MgCdCa₂O₄ in R3m, No. 160 | r2SCAN meta-GGA | calculated VBM–CBM gap 2.01 eV
Pb₂AlNbO₆ in P4/mmm, No. 123 | r2SCAN meta-GGA | calculated VBM–CBM gap 1.17 eV
K2NaIrH6 in Fm-3m | DD-RSH-CAM | calculated VBM–CBM gap 5.83 eV
chalcopyrite copper indium disulfide | optB88-vdW (remark: doubtful: the gap is so narrow that the bands may be crossed or inverted) | calculated VBM–CBM gap 0.04 eV [measured: band gap = 1.53 eV (chalcopyrite)]